* ZrTi3Co2Ge2 [Pm]: r²SCAN (remark: doubtful: the cell and its end members may not have kept one structure) excess enthalpy over a mechanical mixture of Pmc21 Zr₂CoGe and Pmc21 Ti₂CoGe -6.710 meV/atom
* K2Cd2STeSe [Cm]: GGA-PBEsol heat of formation -0.81 eV/atom